Calculated properties

Task: estimate the PBEsol+DMFT result for hexagonal Se2 V1 [P63/mmc, No. 194] (cell parameters taken from VS2).
Answer: long-time d-shell moment in the paramagnet (maximum over sites) 0.459 μ_B, largest instantaneous d-shell moment m_inst 1.845 μ_B and quasiparticle mass enhancement 1.441

Q: What does PBEsol+DMFT give for tetragonal Ir8 Pd1 Pt1 [P4/m, No. 83]?
A: The long-time d-shell moment in the paramagnet (maximum over sites) is 0.047 μ_B, the largest instantaneous d-shell moment m_inst is 0.848 μ_B and the quasiparticle mass enhancement is 1.008.